Calculated properties

When the Pb4O2SBr2 (010) surface (C2/m) (4.1 Å film) is calculated with DFT (LDA), the IP is 5.2 eV.
When the (10-11) surface of Eu2O2S (P-3m1) (5.9 Å film) is calculated with DFT-HSE06, the IP is 2.3 eV.
When the (001) surface of pyrite-type PbO2 (Pa-3) (5.4 Å film) is calculated with DFT (LDA), the IP is 7.7 eV.
We ran sX-LDA on a two-dimensional structure of GaRhSe3 (P2_1/m) (2 layers) and found that its IP is 6.2 eV.
When the (11-20) surface of Y2CS (P63/mmc) (9.2 Å film) is calculated with r2SCAN+rVV10, the IP is 3.4 eV.
When a sheet of ZrSn4S10 (C2/m) (2 layers) is calculated with rev-vdW-DF2, the IP is 6.8 eV.
When the Sn5CdSe6 (010) surface (C2/m) (18.8 Å film) is calculated with DFT-HSE06, the IP is 4.6 eV.
When the Cd4BeTe5 (100) surface (Imm2) (4.4 Å film) is calculated with DFT-r2SCAN, the IP is 5.7 eV.
When the HfTlSe2Cl (100) surface (P2_1/m) (8.2 Å film) is calculated with WC, the IP is 5.5 eV.
When the (100) surface of SrGeV2O8 (C2/m) (12.6 Å film) is calculated with TPSS, the IP is 6.4 eV.
When the (100) surface of Cs2MnF2Cl4 (I4/mmm) (6.9 Å film) is calculated with DFT-PBEsol, the IP is 6.6 eV.
When a two-dimensional structure of Sb6S4Se2Te3 (Cm) (1 layer) is calculated with r2SCAN+D3(BJ) (remark: doubtful), the IP is 5.1 eV.
We ran DFT-r2SCAN on the (100) surface of Cd5S2Se3 (C2) (14.2 Å film) and found that its IP is 6.0 eV.
When the (010) surface of NaPSe3 (C2/m) (7.7 Å film) is calculated with HSEsol, the IP is 5.1 eV.
We ran r2SCAN+D3(BJ) on a sheet of PbZnTe2 (R3m) (1 layer) (remark: doubtful) and found that its IP is 5.8 eV.
When the Ga2GeTe (110) surface (I-42d) (8.4 Å film) is calculated with HISS, the IP is 5.2 eV.
We ran DFT-r2SCAN on the (001) surface of HfTi2VO8 (Immm) (9.9 Å film) and found that its IP is 5.9 eV.
We ran MS1 on the Zn2HgTe3 (100) surface (I-4m2) (8.8 Å film) and found that its IP is 5.1 eV.
We ran DFT-PBEsol on a (111) film of Mg8SiSn3 (about 12 Å thick) and found that its IP is 3.4 eV.
When the (100) facet of KHS (potassium bisulfide) (Cmcm) (7.0 Å film) is calculated with DFT-PBEsol, the IP is 4.4 eV.
We ran DFT-HSE06 on the CuPS (010) surface (Pnma) (7.1 Å film) and found that its IP is 5.5 eV.
We ran DFT-PBEsol on the BiLuO3 (11-20) surface (R3c) (8.8 Å film) and found that its IP is 5.4 eV.
When the (001) surface of HfTiSi2O8 (Immm) (9.6 Å film) is calculated with TASK, the IP is 7.1 eV.
We ran optB88-vdW on the SnIn4Te5 (100) surface (I4/mmm) (4.4 Å film) and found that its IP is 5.1 eV.